- TiPt2Ga (space group P63/mmc), (10-10) surface, 7.3 Å film: PET-OMat-S (machine-learned potential) surface energy per unit area 1.86 J m-2
- (10-10)-oriented rhombohedral CaScSe2 surface (space group R-3m, no. 166), slab thickness = 5.7 Å: r2SCAN surface energy per unit area 1.09 J m-2
- (10-10)-oriented trigonal MnIr3Al2 surface (space group P-3m1, no. 164), slab thickness = 3.7 Å: r²SCAN+SOC (remark: doubtful: it includes the strain energy of another functional's geometry) surface energy per unit area 2.68 J m-2
- KAl2NbO6 (space group C2/c), (001) surface, 5.7 Å film: r2SCAN (remark: doubtful: it includes the strain energy of another functional's geometry) surface energy per unit area 0.56 J m-2
- (110)-oriented tetragonal RuNi3Al4 surface (space group P4/mmm, no. 123), slab thickness = 8.3 Å: r2SCAN surface energy per unit area 1.87 J m-2
- (11-20)-oriented rhombohedral KLaS2 surface (space group R-3m, no. 166), slab thickness = 12.7 Å: r2SCAN surface energy per unit area 0.73 J m-2
- (100)-oriented tetragonal Ag2Zn2Sn surface (space group P4/mbm, no. 127), slab thickness = 11.8 Å: HSE12s (remark: doubtful: it includes the strain energy of another functional's geometry) surface energy per unit area 0.44 J m-2
- (11-20)-oriented trigonal Ru2RhCo3 surface (space group P3m1, no. 156), slab thickness = 7.9 Å: PBEsol surface energy per unit area 3.05 J m-2
- (11-20)-oriented rhombohedral HgAsP surface (space group R3m, no. 160), slab thickness = 8.7 Å: optB88-vdW (remark: doubtful: it includes the strain energy of another functional's geometry) surface energy per unit area 0.67 J m-2
- Ti5Mo3 (space group P4/mmm), (110) surface, 11.2 Å film: vdW-DF3-opt2 (remark: doubtful: it includes the strain energy of another functional's geometry) surface energy per unit area 2.27 J m-2
- (010)-oriented monoclinic TiAl5 surface (space group C2/m, no. 12), slab thickness = 12.8 Å: EAM (force field) surface energy per unit area 0.93 J m-2
- Ba3Cu2O5 (space group Immm), (010) surface, 4.0 Å film: HSE06 (remark: doubtful: it includes the strain energy of another functional's geometry) surface energy per unit area 0.65 J m-2